Na2AgCl3 in Immm, #71 was studied in DFT-r2SCAN, where its lowest optical phonon at the zone centre (negative if imaginary) equals 62.06 cm⁻¹, its mean electronic relative permittivity equals 2.987 and its long-wavelength refractive index (mean over directions) equals 1.728. Within SevenNet-l3i5 (machine-learned potential), Li5AlO4 (pentalithium aluminate) in P2/m, #10 is found to have a lowest optical phonon at the zone centre (negative if imaginary) of 190.3 cm⁻¹.